Simulation summary

Co4Ga3Ge (R3)
functional: r2SCAN+DMFT at 600 K with a fixed double counting, paramagnetic, with an assumed rate for phonons
remark: with mostly assumed scattering
DMFT resistivity at 600 K: 100 μΩ-cm